Calculated properties

Within r2SCAN on HSE06 geometries, a vacancy–tin defect pair (VSi–SnGe) in zinc-blende SiGe (space group F-43m) (an ordered alloy, charge +1, spin 1/2, about Cs symmetry, nucleus: Si with 3 Ge at 2.39 to 2.44 Å and 1 Sn at 2.71 Å, 4.37 Å from the atom with the most spin, mean of 2 alike) (remark: sensitive to the k-mesh; rough, as it's sensitive to the k-mesh; the isotropic part lacks core polarization) is found to have an isotropic ²⁹Si hyperfine coupling a of -9.11 MHz and an axial ²⁹Si hyperfine coupling b (A∥ = a + 2b) of -1.93 MHz. Within DD-PBE0 on HSE06 geometries, C on N's site next to Si on N's site in beta-Si3N4 (space group P63/m) (charge -1, spin 1/2, on the N site with 3 Si at a mean 1.73 Å and the N site with 3 Si at a mean 1.73 Å, about C1 symmetry, nucleus: Si with 4 N at 1.69 to 1.73 Å, 2.99 Å from the atom with the most spin) (remark: this charge is never the stable one; the isotropic part lacks core polarization) is found to have an isotropic ²⁹Si hyperfine coupling a of -47.6 MHz and an axial ²⁹Si hyperfine coupling b (A∥ = a + 2b) of -1.72 MHz. A germanium–gold defect pair (GeSi–AuSi) in diamond cubic Si (charge +1, spin 1, about Cs symmetry, nucleus: Si with 4 Si at 2.34 to 2.36 Å, 3.88 Å from the atom with the most spin, mean of 2 alike) was studied in DFT-HSE06 (remark: the ground state is unsure; the isotropic part lacks core polarization), where its isotropic ²⁹Si hyperfine coupling a equals -4.64 MHz and its axial ²⁹Si hyperfine coupling b (A∥ = a + 2b) equals -2.15 MHz. Within DD-PBE0 on HSE06 geometries, a magnesium–arsenic defect pair (MgSi–AsSi) in 4H-SiC (space group P6_3mc) (4H polytype, charge +1, spin 1, on the hexagonal site of Si and the quasi-cubic site of Si, about Cs symmetry, nucleus: Si with 4 C at 1.85 to 1.89 Å, 3.77 Å from the atom with the most spin, mean of 2 alike) (remark: the isotropic part lacks core polarization) is found to have an isotropic ²⁹Si hyperfine coupling a of 12.1 MHz and an axial ²⁹Si hyperfine coupling b (A∥ = a + 2b) of -1.08 MHz. Within r2SCAN on HSE06 geometries, a sulfur–magnesium defect pair (SO–MgSi) in quartz (SiO2) (space group P3_221) (charge -1, spin 1/2, about C1 symmetry, nucleus: Si with 3 O at 1.61 Å and 1 S at 2.08 Å, 2.08 Å from the atom with the most spin) (remark: the isotropic part lacks core polarization) is found to have an isotropic ²⁹Si hyperfine coupling a of 27.8 MHz and an axial ²⁹Si hyperfine coupling b (A∥ = a + 2b) of -1.44 MHz.